Calculated properties

Compound & Symmetry & System & Functional & Work function [eV] & experiment \\
\hline
hexagonal close-packed Pd(10-10) surface & - & 9.4 Å thick layer & r²SCAN & 5.16 & Pd (Fm-3m): work function 5 eV (polycrystal, preferred literature value) \\
PdNiGe$_{2}$(100) surface & Pmn2$_{1}$ & 5.3 Å thick layer & r²SCAN & 4.41 & - \\
Pt2S2SeTe & Cm & (010) surface, 7.5 Å film & LDA & 5.36 & - \\
HfZrNbTe$_{6}$ & Cm & isolated sheet, 1 layer thick & PBE & 4.63 & - \\
ordered Hf$_{0.5}$Zr$_{0.5}$N(110) surface & P4/mmm & 9.1 Å thick layer & PBEsol & 2.22 & - \\
ordered InAs$_{0.5}$Sb$_{0.5}$(11-20) surface & R-3m & 8.3 Å thick layer & LDA & 4.83 & - \\
Co4HfZrSi4 & C2/m & (010) surface, 3.7 Å film & PBEsol & 4.74 & - \\
Ta2NbGe3Si3 & C2 & (001) surface, 13.4 Å film & PBE & 4.31 & - \\